Computed values

compound  symmetry  case  functional  result
Al2SeO6  Pnnm  (001) surface, ending in half a plane of SeO2 over 2 O  r²SCAN  surface energy per unit area 1.65 J/m2
SeTeZn2  I-42d, tetragonal  interstitial H atom  HSE  (-/+) thermodynamic transition level above the valence band edge 1.28 eV; (-/+) thermodynamic transition level below the conduction band edge 1.00 eV